Simulation summary

Task: estimate the LAK + Landauer transport result for N solute at the Σ19(116)[1-10] symmetric tilt GB in bcc Mo (interstitial dopant, areal concentration 1.63×10¹⁸ m⁻²) (remark: the same calculation in r2SCAN missed its lab check on pure metals' clean boundaries; may not be converged).
Answer: change in specific resistance relative to the clean grain boundary -0.103 fΩ m², specific resistance 0.794 fΩ m², electron reflection coefficient R (mean) 48.6 % and G/A (Landauer) 0.6120 ×10¹⁵ S/m²

Task: estimate the LAK + Landauer transport result for C at the asymmetric 35.4° grain boundary (1 -4 1)/(-11 -4 5) (Σ27) in fcc Cu (energetically lowest configuration sampled, 9.83 solute atoms per square nanometre) (remark: the same calculation in r2SCAN missed its lab check on pure metals' clean boundaries; the solute changed the boundary's structure; a lower structure may exist).
Answer: change in specific resistance relative to the clean grain boundary 0.52 fΩ m², specific resistance 0.691 fΩ m², electron reflection coefficient R (mean) 43.8 % and G/A (Landauer) 0.6340 ×10¹⁵ S/m²

Q: What does r²SCAN + Landauer transport give for C interstitial at the asymmetric 64° (8 -9 1 12)/(3 2 -5 -18) grain boundary in hcp Ru (position 89 in the MLIP stability order of 106 sites (most stable = 1), coverage of 0.8 solute atoms per nm²) (remark: this method missed its lab check on pure metals' clean boundaries)?
A: The change in specific resistance relative to the clean grain boundary is 0.061 fΩ m², the specific resistance is 0.753 fΩ m², the mean electron reflection probability for incidence from the (8 -9 1 12) grain is 55.6 %, the mean electron reflection probability for incidence from the (3 2 -5 -18) grain is 57.4 % and the G/A (Landauer) is 0.7509 ×10¹⁵ S/m².